Ba3MoO6 (barium molybdenum oxide) (C2/m, monoclinic), hole transport by r²SCAN + SOC -> maximum power factor per unit relaxation time (PF/τ) at 300 K 5.8 ×10¹⁰ W/(m K² s), maximum power factor per unit relaxation time (PF/τ) at 600 K 17 ×10¹⁰ W/(m K² s), maximum power factor per unit relaxation time (PF/τ) at 900 K 24 ×10¹⁰ W/(m K² s)